Calculations on rhombohedral La₂NiAl (R3m) with r²SCAN yield a bulk modulus of 30 GPa. Calculations on Ti2CrCo (P4/mmm) with r²SCAN yield a bulk modulus of 144 GPa. Calculations on tetragonal Ca₄ScMg₅ (P4/mmm) with r²SCAN yield a bulk modulus of 30 GPa. Calculations on rhombohedral ordered Ga₀.₅Al₀.₅P (R3m) with r²SCAN yield a bulk modulus of 89 GPa.